Simulation summary

Calculations on one impact of a neutral 25 eV Ar atom on H-passivated Si(111) (one H per top Si) after 7.8 per nm² of H-to-F exchange (normal incidence, impact parameter 1.72 Å to F (1.6 Å above the top) and 1.72 Å to Si (at the top), slab at 0 K) with r2SCAN molecular dynamics (remark: not checked against measurements; the slab is thin for this impact; one trajectory, not a mean) yield a number of the slab's bonds left broken between the atoms that remain, after relaxing of 7 and a number of new bonds in the slab between the atoms that remain, after relaxing of 8.